{"compound": "gaseous Mo(PMe3)2⁺", "system": "sextet, cation of: bis(trimethylphosphine)molybdenum", "method": "ωB97M-V//ωB97X-D3(BJ)", "electronic energy of the quartet relative to the sextet [eV]": 0.68}
{"compound": "gaseous Mo(Me-amd)", "system": "name: (N,N'-dimethylacetamidinato)molybdenum", "method": "ωB97M-V//ωB97X-D3(BJ)", "remark": "the quartet is spin-contaminated, so the true gap may differ much", "electronic energy of the quartet relative to the sextet [eV]": 0.28}